Simulation summary

Within rigid-ion Morse (force field), ordered Mg0.5Zn0.5O(010) (space group Pmc21) (film thickness 5.6 Å) is found to have a surface formation energy of 1.2 J/m^2.
VRh(100) (space group Cmmm) (film thickness 14.4 Å) was studied in r2SCAN, where its surface formation energy equals 3.1 J/m^2.
Within PBEsol, Zr6SnBi2(10-10) (space group P-62m) (film thickness 20.0 Å) is found to have a surface formation energy of 1.5 J/m^2.
Within HISS, Mg4PdZn2(0001) (space group R-3m) (film thickness 21.6 Å) (remark: doubtful: it includes the strain energy of another functional's geometry) is found to have a surface formation energy of 0.7 J/m^2.
CaTi2N3(010) (space group Immm) (film thickness 6.2 Å) was studied in PBEsol, where its surface formation energy equals 1.3 J/m^2.
Within N12, the (100) surface of Ti2IrSi2 (space group P4/mbm) (12.2 Å film) is found to have a surface formation energy of 2.7 J/m^2.
Within r2SCAN, Ti4VGe3(101) (space group I4/mcm) (film thickness 11.1 Å) is found to have a surface formation energy of 2.0 J/m^2.
Experimentally, Ag (Fm-3m) has a mean surface energy of 1.14 J/m² (crystal-vapour). The (311) surface of Ag (space group Fm-3m) (4.9 Å film) was studied in PET-OMat-S (machine-learned potential), where its surface formation energy equals 0.8 J/m^2.
Within PBEsol, orthorhombic NaBF4(100) (film thickness 6.8 Å) is found to have a surface formation energy of 0.1 J/m^2.
Within r2SCAN, Hf6CuZn5(001) (space group Immm) (film thickness 20.7 Å) is found to have a surface formation energy of 1.9 J/m^2.
Within SevenNet-l3i5 (machine-learned potential), CaMnF6(010) (space group C2/m) (film thickness 14.3 Å) is found to have a surface formation energy of 0.6 J/m^2.
Within HSE06, the (110) surface of TaW2Mo8 (space group C2/m) (4.1 Å film) (remark: doubtful: it includes the strain energy of another functional's geometry) is found to have a surface formation energy of 3.4 J/m^2.
The (100) surface of Cs5F4Cl (space group C2/m) (12.5 Å film) was studied in r2SCAN, where its surface formation energy equals 0.2 J/m^2.
Ca2Pb(100) (space group Pnma) (film thickness 7.4 Å) was studied in PET-OMat-S+D3(BJ) (machine-learned potential), where its surface formation energy equals 0.8 J/m^2.
Within r2SCAN, the (100) surface of In2BP3 (space group I-4m2) (3.7 Å film) is found to have a surface formation energy of 0.5 J/m^2.
Within PBEsol, Ta3TiC4(100) (space group I4/mmm) (film thickness 11.0 Å) is found to have a surface formation energy of 1.9 J/m^2.
MgTaIrZn(110) (space group F-43m) (film thickness 13.3 Å) was studied in LDA (remark: doubtful: it includes the strain energy of another functional's geometry), where its surface formation energy equals 2.0 J/m^2.
Pt3Ni7(110) (space group Pmm2) (film thickness 4.2 Å) was studied in PET-OMat-S (machine-learned potential), where its surface formation energy equals 1.8 J/m^2.
Within PBEsol, Ta2AgAl3(10-10) (space group P63/mmc) (film thickness 9.0 Å) is found to have a surface formation energy of 2.2 J/m^2.
Cu2HfSe3(110) (space group C2/m) (film thickness 11.2 Å) was studied in MACE-MPA-0 (machine-learned potential), where its surface formation energy equals 0.4 J/m^2.
PbSnSSe(11-20) (space group R3m) (film thickness 4.2 Å) was studied in MACE-MPA-0 (machine-learned potential) (remark: doubtful: the cells may differ in a second way, such as a distortion that only some of them made, so their differences needn't come from the stated change), where its surface formation energy equals 0.1 J/m^2.
ZrTiZnGa(100) (space group I-4m2) (film thickness 4.1 Å) was studied in vdW-DF2 (remark: doubtful: it includes the strain energy of another functional's geometry), where its surface formation energy equals 1.2 J/m^2.
Within MACE-MPA-0 (machine-learned potential), MoCo8(110) (space group I4/mmm) (film thickness 15.8 Å) is found to have a surface formation energy of 2.6 J/m^2.
The (110) surface of WCr4 (space group I4/m) (9.2 Å film) was studied in PBEsol, where its surface formation energy equals 3.7 J/m^2.